DFT results

- heavily cadmium-doped InAlP2 (P-4m2) with 12.5% aluminum-site substitution (1.4×10²¹ cm⁻³), ordered alloy, periodic array of neutral dopants, at the undoped r2SCAN lattice, no spin-orbit coupling: TASK on r2SCAN geometries (remark: not checked against measurements) conduction valley energy at k = 0.21·Z (from Γ) relative to the CBM in the undoped host 0.108 eV, doping-induced change in the energy of the conduction valley at 0.21 of the way along Γ→Z relative to the CBM -0.015 eV, ER − Ec in the undoped host 0.102 eV, doped-minus-undoped energy of the conduction valley at R relative to the conduction band edge -0.043 eV